Calculated properties

BSSe₂Y₄ [Cmmm] / WC (remark: doubtful: it includes the strain energy of another functional's geometry) / mixing energy relative to Y₄BSe₃ and Y₄BS₃ in the Cmmm structure: 45.55 meV/atom